1. RbAcSeTe in No. 160: BEEF-vdW lowest ω_opt(Γ) (< 0 if imaginary) 57.02 1/cm
2. TiCuAl6 in No. 225: EAM (force field) lowest ω_opt(Γ) (< 0 if imaginary) 87.36 1/cm